| compound | case | functional | remark | ionization energy [eV] |
|---|---|---|---|---|
| MoSeTe | sheet, +0.5% biaxial strain in its plane | HSE06 | doubtful | 5.9 |
| As<sub>2</sub>SeS<sub>2</sub> | nanosheet, +1% biaxial strain in its plane | HSE06 | - | 6.4 |